{"formula": "SrK2Cl4", "sg": "I-42d, no. 122", "xc": "r2SCAN, of the electrons alone", "optical birefringence": 0.009, "refraction index": 1.635}
{"formula": "TaOCl2", "sg": "C2/m", "xc": "r2SCAN, of the electrons alone", "optical birefringence": 0.538, "refraction index": 2.152}
{"formula": "SrRa2I6", "sg": "P-3m1, no. 164", "xc": "r2SCAN, of the electrons alone", "optical birefringence": 0.002, "refraction index": 1.879}
{"formula": "Cs2TeSe2", "sg": "Imm2, no. 44", "xc": "r2SCAN, of the electrons alone, at long wavelengths", "optical birefringence": 1.016, "refraction index": 2.458}
{"formula": "Re2Sb4O13", "sg": "P21/c, no. 14", "xc": "r2SCAN, of the electrons alone, at long wavelengths", "optical birefringence": 0.036, "refraction index": 2.005}
{"formula": "LiICl4 (lithium tetrachloroiodate)", "sg": "P-1, no. 2", "xc": "r2SCAN, of the electrons alone", "optical birefringence": 0.657, "refraction index": 2.034}
{"formula": "PbGeBr2Cl2", "sg": "P1, no. 1", "xc": "r2SCAN, of the electrons alone, at long wavelengths", "optical birefringence": 0.327, "refraction index": 2.042}
{"formula": "ThPb2O4", "sg": "I4/mmm, no. 139", "xc": "r2SCAN, of the electrons alone, at long wavelengths", "optical birefringence": 0.039, "refraction index": 2.347}
{"formula": "LiBO2 (lithium metaborate)", "sg": "I-42m, no. 121", "xc": "r2SCAN, of the electrons alone, at long wavelengths", "optical birefringence": 0.076, "refraction index": 1.416}
{"formula": "CsNa2PS4", "sg": "Pmn21", "xc": "r2SCAN, of the electrons alone, at long wavelengths", "optical birefringence": 0.039, "refraction index": 1.912}
{"formula": "kalsilite (AlKSiO4)", "sg": "P63, no. 173", "xc": "r2SCAN, of the electrons alone, at long wavelengths", "optical birefringence": 0.004, "refraction index": 1.539, "expt.": "size of the birefringence = 0.005 (kalsilite, at 589 nm), refractive index = 1.542 (kalsilite, at 589 nm)"}
{"formula": "YAgOS", "sg": "P4/nmm, no. 129", "xc": "r2SCAN, of the electrons alone", "optical birefringence": 0.079, "refraction index": 2.506}
{"formula": "SrAl2Te4", "sg": "I422", "xc": "r2SCAN, of the electrons alone, at long wavelengths", "optical birefringence": 0.283, "refraction index": 2.569}
{"formula": "TlK2Cl3", "sg": "P4/mmm, no. 123", "xc": "r2SCAN, of the electrons alone, at long wavelengths", "optical birefringence": 0.074, "refraction index": 1.797}
{"formula": "Na2SnSe3", "sg": "Cc", "xc": "r2SCAN, of the electrons alone, at long wavelengths", "optical birefringence": 0.159, "refraction index": 2.125}
{"formula": "PbSrI4", "sg": "Pmc21, no. 26", "xc": "r2SCAN, of the electrons alone", "optical birefringence": 0.119, "refraction index": 2.357}
{"formula": "Pb3Po2Se", "sg": "P-3m1", "xc": "r2SCAN, of the electrons alone, at long wavelengths", "optical birefringence": 0.140, "refraction index": 5.273}
{"formula": "anti-Ruddlesden–Popper Ba4As2O", "xc": "r2SCAN, of the electrons alone, at long wavelengths", "optical birefringence": 0.101, "refraction index": 2.770}
{"formula": "NaOH·2H2O", "sg": "Cm, no. 8", "xc": "r2SCAN, of the electrons alone, at long wavelengths", "optical birefringence": 0.099, "refraction index": 1.491, "expt.": "NaOH(H2O)2 (phase not stated): refractive index = 1.475 (at 589 nm, greatest principal value)"}
{"formula": "La2PbSe4", "sg": "I-42d, no. 122", "xc": "r2SCAN, of the electrons alone, at long wavelengths", "optical birefringence": 0.070, "refraction index": 3.116}
{"formula": "Na3AlF6", "sg": "P-31c", "xc": "r2SCAN, of the electrons alone, at long wavelengths", "optical birefringence": 0.001, "refraction index": 1.326, "expt.": "Na3AlF6 (P21/c): refractive index = 1.35 (at 5000 nm); Na3AlF6 (cryolite, P21/c): size of the birefringence = 0.001 (single crystal, at 589 nm)"}
{"formula": "KF5", "sg": "Imm2", "xc": "r2SCAN, of the electrons alone", "optical birefringence": 0.674, "refraction index": 1.581}
{"formula": "MoWO6", "sg": "P1, no. 1", "xc": "r2SCAN, of the electrons alone, at long wavelengths", "optical birefringence": 0.360, "refraction index": 2.347}
{"formula": "AgI (silver(I) iodide)", "sg": "Fm-3m, no. 225", "xc": "r2SCAN, of the electrons alone, at long wavelengths", "optical birefringence": 0.000, "refraction index": 2.570, "expt.": "AgI (P63mc): refractive index = 2.22 (printed as n_e); AgI (iodyrite, P63mc): size of the birefringence = 0.01 (single crystal, at 589 nm)"}
{"formula": "cubic perovskite cesium calcium fluoride", "xc": "HSE06, of the electrons alone, at long wavelengths", "optical birefringence": 0.000, "refraction index": 1.480}
{"formula": "BaTlI3", "sg": "P4/nmm, no. 129", "xc": "r2SCAN, of the electrons alone", "optical birefringence": 0.068, "refraction index": 2.092}
{"formula": "Zn(SeCN)2", "sg": "I-4", "xc": "r2SCAN, of the electrons alone, at long wavelengths", "optical birefringence": 0.085, "refraction index": 1.903}
{"formula": "TlC2O2", "sg": "C2/m, no. 12", "xc": "r2SCAN, of the electrons alone", "optical birefringence": 0.461, "refraction index": 2.038}
{"formula": "PbBaF4", "sg": "R-3m, no. 166", "xc": "HSE06, of the electrons alone, at long wavelengths", "optical birefringence": 0.011, "refraction index": 1.607}
{"formula": "ZnUO4", "sg": "Imma", "xc": "r2SCAN, of the electrons alone", "optical birefringence": 0.415, "refraction index": 2.341}
{"formula": "CsBiNb2O7", "sg": "Pmc21", "xc": "HSE06, of the electrons alone, at long wavelengths", "optical birefringence": 0.145, "refraction index": 2.042}
{"formula": "ZnNaP", "sg": "P4/nmm, no. 129", "xc": "r2SCAN, of the electrons alone, at long wavelengths", "optical birefringence": 0.450, "refraction index": 2.800}